Task: estimate the r²SCAN ΔSCF on r²SCAN+rVV10 geometries result for a Zr atom (in C11H24N3Zr; bonded to 3 N and 5 C, and to O of the surface) of reacted ZrCp(NMe2)3 (turned into C11H24N3Zr (with H from the slab, on O)) on Si(100)-2×1 surface saturated with H–Si–Si–OH dimers, all oriented the same way within a row (at a coverage of 0.85/nm²) (remark: its lab check passed, but had no case like this; its calibration, in a metal, may not carry over; other products may be lower; less sure, as electrons probably drifted into a level that the hole pulls down; less sure for a transition metal in a compound).
Answer: BE(Zr 3d5/2) relative to E_vac of the surface prior to adsorption (single-line experimental calibration) 185.42 eV

Q: What does PBEsol ΔSCF on r²SCAN+rVV10 geometries give for a surface Zr atom (bonded to 6 O, and to F and C of the adsorbate; 1.2 Å below the adsorbate-free surface's top heavy atom) beside reacted hexafluorobutadiene (split into C4F4 (on O and Zr) and 2 × F (on Zr)) on bare monoclinic ZrO2(-111) (coverage 0.75 per nm²) (remark: its lab check passed, but had no case like this; its calibration, in a metal, may not carry over; other products may be lower; less sure for a transition metal in a compound)?
A: The BE(Zr 3d5/2) relative to E_vac of the surface prior to adsorption (single-line experimental calibration) is 186.42 eV.

Q: What does PBEsol ΔSCF on r²SCAN+rVV10 geometries give for a Zr atom (bonded to 4 Cl, and to O of the surface) of intact adsorbed ZrCl4 on (101) surface of α-cristobalite SiO2 bearing 2.4 trimethylsiloxy and 2.4 OH groups per square nanometer (at a coverage of 0.61/nm²) (remark: its lab check passed, but had no case like this; one of several forms of this termination; its calibration, in a metal, may not carry over; less sure for a transition metal in a compound)?
A: The BE(Zr 3d5/2) relative to E_vac of the surface prior to adsorption (single-line experimental calibration) is 187.39 eV.

Q: What does r²SCAN ΔSCF on r²SCAN+rVV10 geometries give for a Zr atom (in C8H23N4Zr; bonded to H and 4 N, and to 2 W of the surface) of reacted Zr(NMe2)4 (split into C8H23N4Zr (on W) and H (on W)) on bare W(110) surface (at a coverage of 0.88/nm²) (remark: its lab check passed, but had no case like this; its calibration, in a metal, may not carry over; other products may be lower; less sure for a transition metal in a compound)?
A: The Zr 3d5/2 binding energy (referenced to the Fermi level, calibrated to one measured line) is 180.06 eV.

Q: What does PBEsol ΔSCF on r²SCAN+rVV10 geometries give for a Zr atom (bonded to 4 N, and to 2 O of the surface) of intact adsorbed Zr(NMe2)4 on bare amorphous InGaZnO4 (coverage 0.86 per nm²) (remark: its lab check passed, but had no case like this; one small patch, and a learned potential made the glass; partly dissociated, with a bond stretched by over 18%; its calibration, in a metal, may not carry over; less sure for a transition metal in a compound)?
A: The BE(Zr 3d5/2) relative to E_vac of the surface prior to adsorption (single-line experimental calibration) is 187.01 eV.

Q: What does PBEsol ΔSCF on r²SCAN+rVV10 geometries give for a Zr atom (bonded to 4 N, and to Ni of the surface) of intact adsorbed Zr(NMe2)4 on clean NiAl(110) slab (at a coverage of 1.08/nm²) (remark: its lab check passed, but had no case like this; its calibration, in a metal, may not carry over; less sure for a transition metal in a compound)?
A: The Zr 3d5/2 binding energy (referenced to the Fermi level, calibrated to one measured line) is 180.10 eV.

Task: estimate the r²SCAN ΔSCF on r²SCAN+rVV10 geometries result for a Zr atom (bonded to 4 N, and to 3 Co of the surface) of intact adsorbed Zr(NEtMe)4 on clean Si-Co-Si trilayer-terminated CoSi2(111) (at a coverage of 0.91/nm²) (remark: its lab check passed, but had no case like this; its calibration, in a metal, may not carry over; less sure for a transition metal in a compound).
Answer: Zr 3d5/2 binding energy (referenced to the Fermi level, calibrated to one measured line) 180.50 eV

Q: What does r²SCAN ΔSCF on r²SCAN+rVV10 geometries give for a Zr atom (bonded to 4 Cl, and to 5 Cu of the surface) of intact adsorbed ZrCl4 on bare Cu(111) surface (at a coverage of 1.14/nm²) (remark: its lab check passed, but had no case like this; its calibration, in a metal, may not carry over; less sure for a transition metal in a compound)?
A: The Zr 3d5/2 binding energy (referenced to the Fermi level, calibrated to one measured line) is 180.59 eV.

Q: What does r²SCAN ΔSCF on r²SCAN+rVV10 geometries give for a Zr atom (bonded to 4 Cl, and to O and Ru of the surface) of intact adsorbed ZrCl4 on Ru(0001)-p(2×2)-O (θ = 1/4, hcp sites) (at a coverage of 0.99/nm²) (remark: its lab check passed, but had no case like this; its calibration, in a metal, may not carry over; less sure for a transition metal in a compound)?
A: The Zr 3d5/2 binding energy (referenced to the Fermi level, calibrated to one measured line) is 180.94 eV.

Task: estimate the r²SCAN ΔSCF on r²SCAN+rVV10 geometries result for a Zr atom (in C6H18N3Zr; bonded to 3 N, and to 2 O of the surface) of the adsorbed product of the step O-H* + Zr(NMe2)4 → O-Zr(NMe2)3* + HNMe2 on hydroxylated wurtzite ZnO(0001) surface with 5.6 OH per nm² in bridge sites (at a coverage of 0.92/nm²) (remark: its lab check passed, but had no case like this; the slab has an unscreened polarization field; the slab's own field lowers the top's lines by roughly 0.2 eV against the substrate's; its calibration, in a metal, may not carry over; the product may have lower forms; less sure for a transition metal in a compound).
Answer: BE(Zr 3d5/2) relative to E_vac of the surface prior to adsorption (single-line experimental calibration) 183.74 eV

Q: What does RPBE ΔSCF on r²SCAN+rVV10 geometries give for a Zr atom (bonded to 3 N and 5 C, and to 2 O of the surface) of intact adsorbed ZrCp(NMe2)3 on Mo(110), with half a layer of O in threefold hollows (2×1) (coverage 0.89 per nm²) (remark: its lab check passed, but had no case like this; its calibration, in a metal, may not carry over; at best metastable, as a reacted form is lower; less sure for a transition metal in a compound)?
A: The Zr 3d5/2 binding energy (referenced to the Fermi level, calibrated to one measured line) is 180.84 eV.

Task: estimate the HSE06 ΔSCF on r²SCAN+rVV10 geometries result for a Zr atom (bonded to 12 C) of gaseous bis(cyclopentadienyl)dimethylzirconium (ZrCp2Me2) (molecule in isolation) (remark: its lab check passed, but lacked some of these elements; its calibration, in a metal, may not carry over; less sure for a transition metal in a compound).
Answer: Zr 3d5/2 binding energy (referenced to the vacuum level, calibrated to one measured line) 185.59 eV

Q: What does PBEsol ΔSCF on r²SCAN+rVV10 geometries give for a Zr atom (bonded to 4 Cl, and to 3 O of the surface) of intact adsorbed ZrCl4 on hydroxylated (0001) surface of α-Al2O3 with a bridging OH density of 15.3 nm⁻² (at a coverage of 0.73/nm²) (remark: its lab check passed, but had no case like this; its calibration, in a metal, may not carry over; less sure for a transition metal in a compound)?
A: The BE(Zr 3d5/2) relative to E_vac of the surface prior to adsorption (single-line experimental calibration) is 186.06 eV.

Q: What does r²SCAN ΔSCF on r²SCAN+rVV10 geometries give for a Zr atom (bonded to 4 I) of gaseous zirconium tetraiodide (ZrI4) (molecule in isolation) (remark: its lab check passed, but lacked some of these elements; its calibration, in a metal, may not carry over; less sure for a transition metal in a compound)?
A: The Zr 3d5/2 binding energy (referenced to the vacuum level, calibrated to one measured line) is 188.07 eV.

Q: What does HSE06 ΔSCF on r²SCAN+rVV10 geometries give for a Zr atom (in Cl3Zr; bonded to 3 Cl, and to 3 O of the surface) of reacted ZrCl4 (split into Cl3Zr (on Hf and O) and Cl (on Hf)) on hydroxylated (-111) face of monoclinic-phase HfO2 bearing 2.3 terminal and 2.3 bridging OH groups per square nanometer (at a coverage of 0.76/nm²) (remark: its lab check passed, but had no case like this; its calibration, in a metal, may not carry over; other products may be lower; less sure for a transition metal in a compound)?
A: The BE(Zr 3d5/2) relative to E_vac of the surface prior to adsorption (single-line experimental calibration) is 187.23 eV.

Task: estimate the HSE06 ΔSCF on r²SCAN+rVV10 geometries result for a Zr atom (bonded to 4 F) of gaseous zirconium tetrafluoride (ZrF4) (molecule in isolation) (remark: its lab check passed, but lacked some of these elements; its calibration, in a metal, may not carry over; less sure for a transition metal in a compound).
Answer: Zr 3d5/2 binding energy (referenced to the vacuum level, calibrated to one measured line) 190.77 eV

Q: What does PBEsol ΔSCF on r²SCAN+rVV10 geometries give for a Zr atom (bonded to 4 N, and to O of the surface) of intact adsorbed Zr(NEtMe)4 on clean MgO(100) slab (at a coverage of 0.71/nm²) (remark: its lab check passed, but had no case like this; its calibration, in a metal, may not carry over; less sure for a transition metal in a compound)?
A: The BE(Zr 3d5/2) relative to E_vac of the surface prior to adsorption (single-line experimental calibration) is 184.85 eV.

Q: What does HSE06 ΔSCF on r²SCAN+rVV10 geometries give for a Zr atom (bonded to 4 Cl, and to 3 N of the surface) of intact adsorbed ZrCl4 on bare β-Si3N4(0001) (coverage 0.67 per nm²) (remark: its lab check passed, but had no case like this; the surface is metastable, as it has a lower form; its calibration, in a metal, may not carry over; less sure, as electrons probably drifted into a level that the hole pulls down; less sure for a transition metal in a compound)?
A: The BE(Zr 3d5/2) relative to E_vac of the surface prior to adsorption (single-line experimental calibration) is 187.62 eV.

Q: What does PBEsol ΔSCF on r²SCAN+rVV10 geometries give for a Zr atom (bonded to 4 Cl, and to 4 Rh of the surface) of intact adsorbed ZrCl4 on bare Rh(111) (coverage 1.01 per nm²) (remark: its lab check passed, but had no case like this; its calibration, in a metal, may not carry over; less sure for a transition metal in a compound)?
A: The Zr 3d5/2 binding energy (referenced to the Fermi level, calibrated to one measured line) is 180.11 eV.